## second intermediate species formed when an aqueous HF2⁻ ion breaks the germanium–oxygen bond of the GeO model compound Ge(OH)-OGeOH, 3 further explicit waters, etchant at 1 mol/L, associative path; at this point: adduct
B3LYP-D4/C-PCM results
Ge-O bond distance (bond to the leaving group): 2.047 Å
Ge–F bond distance (new bond): 1.913 Å
angle between the newly formed bond and the leaving-group bond: 90 °

## amorphous In-Ga-Zn oxide (In:Ga:Zn = 2:1:2), O atom (neighbours Ga at 1.84 Å (which has 4 O), Zn at 1.87 Å (3 O), Zn at 1.91 Å (4 O); 3.33 Å from the defect) at an O vacancy (charge 0; the missing O was bonded to 2 In and 1 Zn; nearest metals In at 1.9 Å, Zn at 2.3 Å, Zn at 2.6 Å, In at 2.7 Å and Zn at 3.2 Å)
r²SCAN with a full core hole results
remark: such values missed their lab check; a learned potential made the glass; it may ionize in a larger cell
O K-edge XANES onset shift (same atom, with defect minus without): -0.01 eV
O K-edge XAS spectral centroid relative to that of the same atom in the absence of the defect: 0.36 eV

## the reaction HCOOH* → COOH* + H* on Rh(111) precovered with 1.3 (Cp) per nm², 1.57 nm² cell
harmonic transition-state theory on optB88-vdW//rev-vdW-DF2 results
remark: the same calculation in rev-vdW-DF2 missed its lab check on clean surfaces' barriers
base-10 logarithm of the forward reaction rate constant in s⁻¹ at 200 °C: 9.1
base-10 logarithm of the forward reaction rate constant in s⁻¹ at 300 °C: 9.7
base-10 logarithm of the forward reaction rate constant in s⁻¹ at 400 °C: 10.1
log₁₀(k_−1/s⁻¹), reverse step, per site with θ = 1 for each reacting adsorbate, T = 300 °C: 4.0

## reaction Al(Me-amd)(C2H5)* → Al(Me-amd)* + C2H5* on Al-terminated NiAl(100), Me-amd: N,N'-dimethylacetamidinate
rev-vdW-DF2 results
remark: this method missed its lab check; the barrier may be too low, as DFT didn't follow the whole path
barrier height from the adsorbed reactant to the transition state: 1.05 eV

## amorphous indium-gallium oxide (3:1 In:Ga), O atom (bonded to 3 In at 2.08 to 2.24 Å), melt-quench model no. 6, without defects
r2SCAN meta-GGA results
remark: such values missed their lab check; a learned potential made the glass
¹⁷O C_Q: 4.97 MHz
asymmetry parameter of the nuclear quadrupole interaction: 0.23

## gallium aluminum nitride (GaAl7N8) (Cm), vanadium-for-gallium substitution, ordered alloy
r2SCAN meta-GGA results
nearest-neighbour V–N distance, charge state +2: 1.84 Å
displacement of V from the lattice site in charge state +2: 0.02 Å
nearest-neighbour V–N distance, charge state +1: 1.89 Å
displacement of V from the lattice site in charge state +1: 0.05 Å
nearest-neighbour V–N distance, charge state 0: 1.97 Å
displacement of V from the lattice site in charge state 0: 0.06 Å

## gaseous SiH2Br2, name: dibromosilane
binary-encounter-Bethe (BEB) theory on G0W0 levels//ωB97X-D3(BJ) results
remark: not checked against measurements
Maxwellian-averaged ionization rate coefficient at an electron temperature of 2 eV: 3.1e-16 m³/s
Maxwellian-averaged ionization rate coefficient at an electron temperature of 3 eV: 2.8e-15 m³/s
Maxwellian-averaged ionization rate coefficient at an electron temperature of 5 eV: 1.9e-14 m³/s
Maxwellian-averaged ionization rate coefficient at an electron temperature of 10 eV: 9.6e-14 m³/s

## 4H-SiC slab with SiO2-covered polar surfaces, O atom (bonded to 3 Si at 1.89 to 1.92 Å; 0.3 Å from the defect's centre; 0.9 Å into the 4H-SiC from the interface at the Si face (0001) of 4H-SiC) at a C vacancy (charge +2; 1.3 Å into the 4H-SiC from the interface at the Si face (0001) of 4H-SiC) in a stack
PBEsol ΔSCF on HSE06 geometries results
remark: atoms' shifts narrowly missed their lab check; one small model of the interface; atoms move off their sites
change in the same atom's O 1s binding energy on introducing the defect: 2.18 eV
ΔEB^initial(O 1s) vs. the same atom without the defect: 3.34 eV
final-state (screening) contribution to the O 1s binding energy shift relative to the same atom in the defect-free structure: -1.16 eV

## gas-phase conversion of MoO2BrF to MoO2F2 via protonolysis by HF with release of HBr
transition-state theory with Eckart tunneling on PBE0-D3(BJ)//ωB97X-D3(BJ) results
remark: the same calculation in ωB97M-V missed its lab check on rates
log₁₀ of the second-order rate constant (cm³ molecule⁻¹ s⁻¹) in the infinite-pressure limit at 100 °C: -19.5
log₁₀ of the second-order rate constant (cm³ molecule⁻¹ s⁻¹) in the infinite-pressure limit at 200 °C: -18.1
log₁₀ of the second-order rate constant (cm³ molecule⁻¹ s⁻¹) in the infinite-pressure limit at 300 °C: -17.2
log₁₀ of the second-order rate constant (cm³ molecule⁻¹ s⁻¹) in the infinite-pressure limit at 400 °C: -16.6

## otherwise clean Si0.5Ge0.5(001)-2×1 with its in-plane lattice constant fixed to that of Si (strain −2.0%), reaction SiHCl* → SiCl* + H* (decomposition of an adsorbed fragment; the group's H moves to a surface Ge atom that is bonded to its site) bridging neighbouring atoms of two dimers in one row (Si and Si), 2.36 nm² surface cell
r²SCAN+rVV10 results
remark: this method missed its lab check on barriers; one random arrangement of the alloy; the reference surface relaxed to a lower form
ΔE‡: 0.98 eV
reverse activation energy: 0.74 eV

## Ge(111), with one H on each top Ge atom, etch step (*Ge)Si(OH)3 + HF(g) → *GeH + SiF(OH)3(g) (HF breaking the last Si-Ge back bond), 1.25 nm² cell
transition-state theory on rev-vdW-DF2//r²SCAN+rVV10 results
remark: r2SCAN+rVV10 missed its lab check on barriers
decadic logarithm of the barrier-crossing frequency per vacant site in s⁻¹ from the gas at 1 Torr and 25 °C: -13.9
decadic logarithm of the barrier-crossing frequency per vacant site in s⁻¹ from the gas at 1 Torr and 250 °C: -7.2
decadic logarithm of the barrier-crossing frequency per vacant site in s⁻¹ from the gas at 1 Torr and 600 °C: -3.5
log10 of the forward rate constant (s⁻¹) at 25 °C, starting from the adsorbed reactant: -10.9
log10 of the forward rate constant (s⁻¹) at 250 °C, starting from the adsorbed reactant: -1.0
log10 of the forward rate constant (s⁻¹) at 600 °C, starting from the adsorbed reactant: 4.2

## H-terminated diamond(111), one H per top-layer C atom, etch step (*C)3CH + CF3(g) → (*C)3C• + CHF3(g) (CF3• taking H), 0.88 nm² surface cell
HSE06-D3(BJ)//r²SCAN+rVV10 results
remark: not checked against measurements
energy of adsorption before reaction (negative = favourable): -0.15 eV
energy of reaction for infinitely separated reactants and products: -0.24 eV
energy change on forming the adsorbed products from the separated reactants: -0.50 eV
desorption energy E_des of the volatile product: 0.26 eV

## gaseous NiO(OH), name: hydroxooxonickel
G0W0@ωB97X-D3(BJ)//ωB97X-D3(BJ) results
remark: not checked against measurements
BE of occupied level 1 (levels counted from the highest, degeneracies grouped): 11.1 eV
BE of occupied level 2 (levels counted from the highest, degeneracies grouped): 11.1 eV
BE of occupied level 3 (levels counted from the highest, degeneracies grouped): 11.4 eV
BE of occupied level 4 (levels counted from the highest, degeneracies grouped): 11.5 eV
BE of occupied level 5 (levels counted from the highest, degeneracies grouped): 11.6 eV
BE of occupied level 6 (levels counted from the highest, degeneracies grouped): 11.6 eV

## TiN(111), with a full layer of NH in the places of the next N, F atom (in ClF, which has no bond to the surface; bonded to Cl) of reacted ClF3 (split into ClF2 (on Ti) and F (on Ti)), coverage 1.08 per nm²
r²SCAN on r²SCAN+rVV10 geometries results
remark: an idealized termination; other products may be lower
ground-state partial charge on F from Bader analysis: -0.47 e

## Co(0001) clean surface, reaction SiH3* → SiH2* + H* (further dissociation; following SiH4 → SiH3* + H*; the grafted Si is bonded to three Co of the surface), 0.84 nm² surface cell
r²SCAN+rVV10 results
remark: not checked against measurements
ΔE‡: 0.05 eV
reverse activation energy: 0.13 eV

## amorphous indium-gallium oxide (1:5 In:Ga), In atom (neighbours O at 2.12, 2.14, 2.14, 2.16, 2.22 and 2.43 Å; nearest metal Ga at 3.09 Å; 3.91 Å from the defect) at interstitial H (charge +1; as a hydroxyl; nearest metals Ga at 2.5 Å, Ga at 2.6 Å, In at 2.8 Å, Ga at 2.8 Å and Ga at 2.8 Å)
HSE06 ΔSCF on r²SCAN geometries results
remark: not checked against measurements; a learned potential made the glass; includes a lasting rearrangement of the glass; without the cell's charged background, about 0.2 eV higher per unit of positive charge
core-electron binding energy shift ΔCEBE of In 3d from the In mean in the defect-free film: -0.38 eV